Simulation summary

When VAl in P21/m (on the lattice of NbAl) is calculated with LDA, the density of states within about 0.2 eV of the Fermi energy is 0.787 states/eV per atom and the mean magnitude of the group velocity on the Fermi surface is 2.424 10⁵ m/s. When the V-Ru-Mg compound VRu2Mg in Fm-3m, #225 (at 10 GPa) is calculated with r2SCAN, the density of states within about 0.2 eV of the Fermi energy is 0.783 states/eV per atom and the mean magnitude of the group velocity on the Fermi surface is 3.861 10⁵ m/s. When ScTiV2P2 in I4mm is calculated with PBEsol, the density of states within about 0.2 eV of the Fermi energy is 0.386 states/eV per atom, the Voigt–Reuss–Hill shear modulus is 98.49 GPa, the E_VRH is 247.5 GPa, the single-crystal elastic constant C11 is 249.6 GPa, the single-crystal elastic constant C12 is 152.5 GPa and the single-crystal elastic constant C13 is 95.27 GPa. When the La-Mg-Ga compound La4Mg3Ga in R-3m, #166 is calculated with r2SCAN, the density of states within about 0.2 eV of the Fermi energy is 1.050 states/eV per atom.